{"compound": "hydroxylated monoclinic HfO2(-111), with 2.3 terminal OH and 2.3 bridging OH per nm²", "system": "Cl atom (in Cl3Si; bonded to Si) of the adsorbed product of the step O-H* + SiCl4 → O-SiCl3* + HCl, coverage 0.76 per nm²", "method": "r2SCAN ΔSCF on r2SCAN+rVV10 geometries", "remark": "its lab check passed, but had no case like this; the product may have lower forms", "Cl 2p3/2 core-level binding energy (CLBE, from the surface's pre-adsorption vacuum level, aligned to one measured peak) [eV]": 203.44}
{"compound": "thermal ALD of Al3Ta on Al-terminated Al3Ta(110) from TaCp(CO)4, then Al(CH3CH(CH2)CH3)3", "system": "doses: 10 Pa for 2 s then 100 Pa for 10 s, with 5 s purges", "method": "a mean-field microkinetic model on optB88-vdW//rev-vdW-DF2 (worse than guessing on published processes)", "remark": "this model missed its lab check; the model has no sink for the precursor's carbon, so any that stays limits growth; saturation is unsure, as dense layers rebuild the surface; no growth of Al3Ta, with solid C favoured; that may be false, as this functional puts deposition too far uphill; the co-reactant alone keeps depositing its own metal; not yet steady", "net Al loading per cycle at T = 100 °C [atoms/nm²]": 0.25, "net Ta loading per cycle at T = 100 °C [atoms/nm²]": 0.00}
{"compound": "the gas-phase reaction Mg(iBu)2 → Mg(iBu) + iBu", "method": "PBE0-D3(BJ)", "interatomic distance from magnesium to the carbon atom of the leaving ligand in the reactant [angstrom]": 2.110, "total Wiberg-Mayer bond order to the leaving ligand": 0.48, "relaxed force constant of the dissociating bond [N/m]": 146, "Bader charge of the leaving ligand in the reactant [e]": -0.77, "electronic bond dissociation energy without fragment relaxation [kJ/mol]": 277}
{"compound": "a-InZnO (In:Zn = 1:2)", "system": "In atom (neighbours O at 2.04, 2.12, 2.16, 2.19 and 2.20 Å; nearest metal Zn at 3.03 Å; 3.57 Å from the defect) at an O vacancy holding two H (charge +1; as two H on metals; the missing O was bonded to 2 In and 2 Zn; nearest metals Zn at 1.9 Å, In at 2.1 Å, In at 2.3 Å, Zn at 3.0 Å and Zn at 3.4 Å)", "method": "r²SCAN", "remark": "a learned potential made the glass; this method's Ga and In couplings were 30 to 70% too small in two measured radicals; the isotropic part lacks core polarization; this form is never the stable one in HSE06", "¹¹⁵In Fermi contact hyperfine coupling [MHz]": -36.3, "smallest-magnitude principal value of the ¹¹⁵In hyperfine tensor [MHz]": -35.8, "intermediate-magnitude principal value of the ¹¹⁵In hyperfine tensor [MHz]": -36.4, "principal ¹¹⁵In hyperfine coupling constant of greatest magnitude [MHz]": -36.7}